Calculated properties

HSE06 predicts that ZrO₂ with the monoclinic P21/c structure and dual cation substitution by La (3.12%) and V (3.12%) (stress-free, one quasi-random Zr30LaVO64 cell) (remark: not checked against measurements) has a computed band-gap energy (counting any defect levels) of 3.50 eV. HSE06 on r²SCAN+rVV10 geometries gives 16-formula-unit rock-salt MgO supercell with 2 Sc_Mg and 2 Li_Mg (lowest arrangement found, stress-free, space group C2/m) (remark: not checked against measurements) a computed band-gap energy of 6.44 eV. HSE06 on r²SCAN+rVV10 geometries gives orthorhombic Pca2₁ Hf₀.₅Zr₀.₅O₂ ((011) film at -1% biaxial strain, one quasi-random Hf16Zr16O64 cell, uniform polarization reversal with oxygen crossing the cation planes, through Pbcm) a computed band-gap energy (at the transition state) of 5.75 eV. PBEsol gives Y:HfO₂ in the antipolar Pbca phase, 12.5 cation% Y, with compensating V_O on 3.12% of O sites (clamped to the polar phase's (001) plane at 0% biaxial strain, in its own lowest orientation, one quasi-random Hf28Y4O62 cell) (remark: not checked against measurements) a computed band-gap energy (counting any defect levels) of 3.88 eV. HSE06 on r²SCAN+rVV10 geometries gives Sr-substituted, oxygen-deficient TiO₂ (α-PbO₂ type, 1 Ti replaced and 1 O removed per 12 f.u.) (lowest arrangement found, stress-free, space group P1) (remark: not checked against measurements; the α-PbO2-type cell is partly reconstructed; the α-PbO2-type cell's phonons weren't tested) a computed band-gap energy of 4.16 eV. LDA predicts that 1L-Ga₂Te₃ (α-In₂Se₃ type) (relaxed from a polar start, fourfold metal below and sixfold above) (remark: not checked against measurements; rough, as the gap is nearly or fully closed; the polar form is unstable; another form is lower than the polar one) has a computed band-gap energy of 0.08 eV. HSE06 on r²SCAN+rVV10 geometries predicts that layered hexagonal AlN co-doped with 12.5 cat% Sr and 12.5 cat% Zr, held flat (stress-free, one quasi-random Al36Sr6Zr6N48 cell) (remark: this method missed its lab check) has a computed band-gap energy (counting any defect levels) of 2.88 eV. HSE06 on r²SCAN+rVV10 geometries predicts that a parallel bilayer of CdI2-type ZnCl2 on PtS2 in AbC AbC stacking (sites lettered from the bottom, anions in capitals, strained to a common lattice) (remark: not checked against measurements) has a computed band-gap energy of 2.67 eV. HSE06 on r²SCAN+rVV10 geometries gives monoclinic (P21/c) HfO2 with Sc on 9.38% of the cation sites and P on 9.38% of the cation sites (stress-free, one quasi-random Hf26Sc3P3O64 cell) (remark: not checked against measurements) a computed band-gap energy (counting any defect levels) of 5.64 eV. HSE06 on r²SCAN+rVV10 geometries predicts that ML SnTe (structure type: SnS) (at +2% strain along the zigzag axis with the other axis held, relaxed from a polar start) (remark: not checked against measurements) has a computed band-gap energy of 1.18 eV. HSE06 on r²SCAN+rVV10 geometries predicts that indium-doped HfO₂ in the polar Pca2_1 phase, In on 6.25% of cation sites with compensating V_O on 1.56% of O sites ((001) film at 0% biaxial strain, one quasi-random Hf30In2O63 cell, uniform polarization reversal through the tetragonal structure) has a computed band-gap energy (at the transition state) of 5.13 eV. HSE06 on r²SCAN+rVV10 geometries gives SnSSe (Se/Sn/S, bottom to top) atop monolayer ZrS₂, AbC AcB stacking (sites lettered from the bottom, anions in capitals, strained to a common lattice) (remark: not checked against measurements) a computed band-gap energy of 1.48 eV. PBEsol gives the 8-formula-unit perovskite BaTiO₃ cell containing 1 Al and 1 Nb in place of Ti atoms (lowest arrangement found, stress-free, space group Cm) (remark: not checked against measurements) a computed band-gap energy of 1.88 eV. HSE06 on r²SCAN+rVV10 geometries predicts that perovskite BaZrO3 with 4 Hf for Zr in 8 formula units (one quasi-random cell, stress-free, space group P42/mmc) (remark: not checked against measurements) has a computed band-gap energy of 4.91 eV. HSE06 on r²SCAN+rVV10 geometries predicts that polar orthorhombic (Pca21) ZrO2 with S on 3.12% of the anion sites (stress-free, Zr32O62S2 cell, uniform polarization reversal with oxygen crossing the cation planes, through Pbcm) has a computed band-gap energy (at the transition state) of 3.73 eV. HSE06 on r²SCAN+rVV10 geometries gives polar orthorhombic Hf₀.₅Zr₀.₅O₂ (space group Pca2_1) with 9.38% of the cations replaced by Y and 9.38% by V (stress-free, one quasi-random Hf13Zr13Y3V3O64 cell, uniform polarization reversal with the polar and spacer layers swapping roles) (remark: the polar phase is strongly distorted) a computed band-gap energy (at the transition state) of 3.52 eV.